DFT results

Nb2Ni3RhAl6 in I4mm, No. 107 by PBEsol -> bulk modulus 170 GPa
ScTiB4 in P6/mmm, No. 191 by PET-MAD-S 1.6 (machine-learned potential) -> bulk modulus 187 GPa
VPd2Ag in P4/mmm, No. 123 by r2SCAN -> bulk modulus 163 GPa
Zr2N2O in I4/mmm, No. 139 by PBEsol -> bulk modulus 156 GPa
Ca2ZnO3 in Cmc21 by PBEsol -> bulk modulus 100 GPa
Fr2AuCl5 in P4/mmm, No. 123 by PBEsol -> bulk modulus 12 GPa
MgCdZn4S6 in Pmm2, No. 25 by PET-OMat-S+D3(BJ) (machine-learned potential) -> bulk modulus 70 GPa
Sc3TaN4 in Cmmm, No. 65 by PET-OMAD-S (machine-learned potential) -> bulk modulus 229 GPa